Sn$_3$Ge$_7$C$_2$ (Cm, No. 8)
functional: PET-OMAD-S (machine-learned potential)
energy of formation: 0.4 eV per atom

PtCoSi$_2$ (P2$_1$, No. 4)
functional: DFT (PBE)
remark: doubtful: it includes the strain energy of another functional's geometry
energy of formation: -0.4 eV per atom

CuPt-ordered In$_2$AsSb
functional: PBE+rVV10L
energy of formation: -0.1 eV per atom

Al$_2$Zr$_5$C$_3$ (R$\bar{3}$m, No. 166)
functional: DFT (PBE)
remark: doubtful: it includes the strain energy of another functional's geometry
energy of formation: -0.8 eV per atom